[HSE] IrRh2Pt(11-20) surface (R-3m), film thickness 6.8 Å (remark: doubtful: it includes the strain energy of another functional's geometry): E_surf = 2.56 J m⁻²
[PET-MAD-S 1.6 (machine-learned potential)] CaH2F4 (Fddd), (010) surface, 5.0 Å film: E_surf = 0.44 J m⁻²
[GGA-PBEsol] V2O3(100) surface (C2/m), film thickness 14.9 Å: E_surf = 1.08 J m⁻²
[GGA-PBEsol] HfAs(010) surface (Cmcm), film thickness 9.7 Å: E_surf = 1.31 J m⁻²
[GGA-PBEsol] Pt5Al(101) surface (P4/mmm), film thickness 10.8 Å: E_surf = 1.86 J m⁻²
[HSE] Nb2TiVO8(100) surface (Imm2), film thickness 10.0 Å (remark: doubtful: it includes the strain energy of another functional's geometry): E_surf = 0.46 J m⁻²
[BLYP] NiAs-type BaO (P63/mmc), (10-10) surface, 16.2 Å film (remark: doubtful: it includes the strain energy of another functional's geometry): E_surf = 0.67 J m⁻²
[r²SCAN] Ti3CuAl2(001) surface (P2/m), film thickness 20.5 Å: E_surf = 1.90 J m⁻²
[GGA-PBEsol] VW8Mo4(10-11) surface (R-3m), film thickness 7.6 Å: E_surf = 3.87 J m⁻²
[r²SCAN] HfTaNb(11-20) surface (P3m1), film thickness 7.0 Å: E_surf = 2.19 J m⁻²
[MACE-MPA-0 (machine-learned potential)] Au3Sb2(010) surface (Pbam), film thickness 8.4 Å: E_surf = 0.25 J m⁻²
[vdW-DF] FeIr2Pd (R-3m), (11-20) surface, 5.4 Å film (remark: doubtful: it includes the strain energy of another functional's geometry): E_surf = 2.34 J m⁻²
[HSE] Y5Bi4S(110) surface (I4/m), film thickness 20.4 Å (remark: doubtful: it includes the strain energy of another functional's geometry): E_surf = 0.80 J m⁻²
[HSE] LaC8 (P6/mmm), (10-11) surface, 9.5 Å film (remark: doubtful: it includes the strain energy of another functional's geometry): E_surf = 1.57 J m⁻²
[HSE03] Y2NiSi2(010) surface (C2/m), film thickness 8.3 Å (remark: doubtful: it includes the strain energy of another functional's geometry): E_surf = 1.72 J m⁻²
[GGA-PBEsol] La3Pt4Ge2 (C2/m), (010) surface, 4.3 Å film: E_surf = 1.16 J m⁻²
[r²SCAN] BaPdCl4(010) surface (Pbcn), film thickness 18.6 Å: E_surf = 0.25 J m⁻²
[HSE] ZrTi6Ge4(0001) surface (R-3m), film thickness 21.1 Å (remark: doubtful: it includes the strain energy of another functional's geometry): E_surf = 1.93 J m⁻²
[HSE12s] Co2Pd2Ni(11-20) surface (R3m), film thickness 5.2 Å (remark: doubtful: it includes the strain energy of another functional's geometry): E_surf = 1.33 J m⁻²
[PET-OMat-S (machine-learned potential)] Sc4IrCu2In (R-3m), (11-20) surface, 9.3 Å film: E_surf = 1.12 J m⁻²
[HSE] BaGaAl(100) surface (P4/nmm), film thickness 4.4 Å (remark: doubtful: it includes the strain energy of another functional's geometry): E_surf = 0.68 J m⁻²
[AM05] MgMnPd6(100) surface (I4mm), film thickness 3.9 Å (remark: doubtful: it includes the strain energy of another functional's geometry): E_surf = 1.81 J m⁻²
[HISS] Rh2Pd13(100) surface (P-1), film thickness 9.0 Å (remark: doubtful: it includes the strain energy of another functional's geometry): E_surf = 1.62 J m⁻²
[r²SCAN+SOC] Pd4Au3Sn2(100) surface (C2/m), film thickness 8.4 Å (remark: doubtful: it includes the strain energy of another functional's geometry): E_surf = 1.19 J m⁻²
[GGA-PBEsol] Co2PtNi2Al5(101) surface (P4/mmm), film thickness 11.1 Å: E_surf = 2.53 J m⁻²
[GGA-PBEsol] Ti3In2(10-11) surface (R-3m), film thickness 7.8 Å: E_surf = 1.65 J m⁻²
[BLYP] PdNi2Ge2(010) surface (Pm), film thickness 12.9 Å (remark: doubtful: it includes the strain energy of another functional's geometry): E_surf = 0.80 J m⁻²
[PET-OMat-S (machine-learned potential)] LaAuSi(11-20) surface (P-6m2), film thickness 6.5 Å: E_surf = 1.13 J m⁻²
[vdW-DF2] MnPdS2(11-20) surface (R-3m), film thickness 4.7 Å (remark: doubtful: it includes the strain energy of another functional's geometry): E_surf = 0.61 J m⁻²
[GGA-PBEsol] KAlTi2O6 (C2/c), (010) surface, 11.4 Å film: E_surf = 1.21 J m⁻²
[r²SCAN] Zr2NiCu(010) surface (P21/m), film thickness 6.2 Å: E_surf = 1.98 J m⁻²
[SevenNet-0 (machine-learned potential)] Ba2SnBi2(001) surface (Immm), film thickness 15.3 Å: E_surf = 0.36 J m⁻²